First-principles data

Formula; Symmetry; System; Functional; Lower vibrational energy ħω of Cl perpendicular to the migration path (host atoms fixed) [meV]; Higher vibrational energy ħω of Cl perpendicular to the migration path (host atoms fixed) [meV]
WSi2; I4/mmm; Cl migration by the interstitial mechanism, at the highest saddle for diffusion in three dimensions, Cl next to 4 Si and 1 W, host Si displaced off the lattice sites; r2SCAN meta-GGA; 31; 56